## 4H-silicon carbide in #186, complex formed by an interstitial H atom and a vanadium dopant on a Si site, on the quasi-cubic site of Si, net spin 1 μB at charge +1 and 2 μB at charge 0
HSE06 + one-dimensional multiphonon theory results
remark: other routes probably dominate; such values missed their lab check badly, and real capture can be far faster
σ_n(T = 300 K) for direct multiphonon capture of an electron at a defect of charge +1: 6.4e-22 cm²
σ_n(T = 150 K) for direct multiphonon capture of an electron at a defect of charge +1: 4.5e-22 cm²
σ_n(T = 450 K) for direct multiphonon capture of an electron at a defect of charge +1: 1.4e-21 cm²
electron capture coefficient C_n at 300 K by direct multiphonon capture, initial charge state +1: 1.3e-14 cm³/s
E_a of the electron capture cross section around 300 K, defect initially in charge state +1: 0.03 eV